First-principles data

formula  system  theory  remark  result
NH2-covered SiO2(101) in the α-cristobalite phase with an areal density of 4.9 NH2/nm²  RuO4 adsorbed, A = 1.63 nm² per cell  r²SCAN+rVV10  the slab has a lower form; the surface is metastable, as it has a lower form  adsorption-induced dipole moment per cell, positive if its positive end points away from the surface -0.44 e Å; zero-point energy (ZPE) contribution to the adsorption energy 0.02 eV; ΔS_ads (harmonic, 250 °C, 1 bar) -147 J/(mol K)
unpassivated a-HfO2 slab without adsorbates  MoCl5 adsorbed on a full inhibitor layer of aniline (bound by aniline → C6H6N* + H*; 1.7 per nm²), less one molecule per cell,, A = 1.19 nm² per cell  transition-state theory on r²SCAN+rVV10  not checked against measurements; one patch of a glass that a learned potential made; the reference layer relaxed to a lower form; with estimated vibrations  Arrhenius activation energy of molecular desorption at 400 °C 3.17 eV; log10 of the desorption prefactor of the molecularly adsorbed species in s⁻¹ at 400 °C 16.8; log10 of the first-order rate constant for molecular desorption in s⁻¹ at 250 °C -13.8; log10 of the first-order rate constant for molecular desorption in s⁻¹ at 400 °C -7.0; log10 of the first-order rate constant for molecular desorption in s⁻¹ at 550 °C -2.7
GaN(0001), with three F for every four top Ga atoms  -  r²SCAN+rVV10  the slab has an unscreened polarization field; a thin slab's edges, which may be those of its other face  VBM energy with respect to the vacuum level -8.39 eV; CBM energy relative to vacuum -5.87 eV
hydrogenated amorphous silicon, with 10% H (modelled as H12Si108)  one CO molecule, at one cell's lowest site, centred 2.88 Å from the nearest atom of the undisturbed glass, closest contact C to Si 2.62 Å, at rest  r²SCAN+rVV10  a learned potential made the glass; for the intact gas, which may also react with the glass  maximum guest harmonic frequency in the frozen-host approximation 1980 cm^-1; 2nd highest harmonic frequency of the guest (host atoms fixed) 270 cm^-1; 3rd highest harmonic vibrational wavenumber of the guest in the rigid glass 190 cm^-1; 4th largest harmonic wavenumber of the guest species with the host immobilized 170 cm^-1; 5th largest harmonic wavenumber of the guest species with the host immobilized 120 cm^-1; 6th largest harmonic wavenumber of the guest species with the host immobilized 80 cm^-1
gas-phase dissociative ionization e⁻ + SiH2(OSiMe3) → SiH2 + OSiMe3⁺ (rearranged) + 2 e⁻  -  ωB97M-V//ωB97X-D3(BJ)  not checked against measurements  thermochemical onset at 0 K 10.30 eV
Li atom dissolved interstitially in amorphous La2O3  Fermi level at the middle of the band gap  DD-PBE0 on r²SCAN geometries  not checked against measurements; a learned potential made the glass  most stable charge state 1 e
gas-phase reaction Ag(Me-amd) + H2O → Ag(OH) + HMe-amd  Me-amd: N,N'-dimethylacetamidinato  ωB97M(2)//PBE0-D3(BJ)  not checked against measurements  ΔrH(298 K) 52.0 kJ/mol
the reaction SiFCH3* → SiCH3* + F* on Mo(110)  -  rev-vdW-DF2  -  d(Si–F) at the transition state for the bond being cleaved 2.17 Å; magnitude of the imaginary vibrational wavenumber at the saddle point, slab kept rigid 184 cm^-1; Bader charge on the adsorbate in the transition state (net) -0.57 e; ZPE correction to E_a,fwd -0.01 eV
Si-Ge bond oxidation by CH3CO3H(aq) (SiGe under native oxide, cluster model Si(OSiH3)2(GeH3)-GeH3)  microsolvated by 3 additional H2O, c(etchant) = 1 mol/L, oxidation in multiple steps  r²SCAN-D4/SMD//B3LYP-D4  this method missed its lab check; ωB97M-V's barriers for Ge and SiGe are far above those from measured etch rates  Gibbs energy of activation at 25 °C taken as the largest increase from the reactants or any preceding minimum 55.8 kJ/mol; common logarithm of the transition-state theory (TST) rate per bond per second in 1 molar etchant at 25 °C 3.0
an intermediate of the gas-phase ligand exchange IrF6 + BH3 → IrHF5 + BH2F  quartet, whose only reacting bonds are the old Ir-F and the new B-F  ωB97X-D3(BJ)  -  S − S(separated reactants) at 298 K and 1 bar -75.2 J/(mol K); r(F–B) for the extra bond linking the two reactants 1.56 Å; MBO(F–B) for the additional bond between reactants 1 and 2 0.63; overall charge on the first reactant's atoms by Hirshfeld (stockholder) partitioning -0.01 e; integrated spin density on the atoms of reactant 1 2.01
aqueous cleavage of the Si-O bond of Si(OH)2-O in the ring Si(OH)2O(Si(OH)2O)3 (a cluster model of SiO2) by OH⁻  3 additional explicit water molecules, 1 M etchant, associative mechanism  ωB97M-V/C-PCM//B3LYP-D4  this method missed its lab check; the change with temperature is unreliable  common logarithm of the transition-state theory (TST) rate per bond per second in 1 molar etchant at 80 °C 5.5
(0001)-oriented α-Al2O3 with its surface hydroxylated to 15.3 bridging OH per nm²  surface O atom (bonded to H and Al, and to Al of the adsorbate; donating 2 H bonds to O; 0.2 Å above the adsorbate-free surface's top heavy atom) beside the adsorbed product of the step O-H* + O-AlEt2* → (O)2AlEt* + C2H6 (earlier: AlEt3 monomer binds at O-H and loses Et as C2H6), adsorbed at an areal density of 0.73/nm²  PBEsol ΔSCF on r²SCAN+rVV10 geometries  its lab check passed, but had no case like this; the product may have lower forms  O 1s XPS binding energy referred to the vacuum level of the surface before adsorption and calibrated to a single measured peak 536.22 eV; O 1s CLS relative to the substrate component 1.88 eV
bare Ru(0001)  reaction Ru(chd)(CO)3 → C9H7O3Ru* + H* (by C-H scission; Ru(chd)(CO)3 = tricarbonyl(1,3-cyclohexadiene)ruthenium) at a full inhibitor layer of (dimethylamino)trimethylsilane (bound by SiMe3(NMe2) → SiC5H14N* + ½ H2; 1.9 per nm²), 1.57 nm² cell, gas at 10 Pa  transition-state theory on r²SCAN+rVV10  not checked against measurements; from a constrained structure, not a true saddle; the inhibitors move aside, over an unknown barrier; the top may be a constrained point on the way into the layer; with estimated vibrations  log10(A / s⁻¹) for the reaction from the adsorbed state at 250 °C 12.1; common logarithm of the forward reaction rate coefficient (per second, from the adsorbed state) at 250 °C 1.9
F⁻ + CF3CFCl⁺ ion-pair channel of gas-phase C2F5Cl under electron impact  parent molecule: chloropentafluoroethane  r²SCAN-D4//ωB97X-D3(BJ)  not checked against measurements  thermochemical onset at 0 K 10.51 eV
gaseous InF3(CO)  name: carbonyltrifluoroindium  ωB97X-D3(BJ)  -  net atomic charge of indium in the Hirshfeld scheme 0.84 e; Hirshfeld charge on each F atom -0.35 e; Hirshfeld charge on the CO ligand 0.21 e
gas-phase reaction CH3CH2CH2N(CH3)CH3 → HN(CH3)2 + CH3CHCH2  -  CCSD(T)//PBE0-D3(BJ)  not checked against measurements  heat of reaction, ΔH, at 298 K 74.8 kJ/mol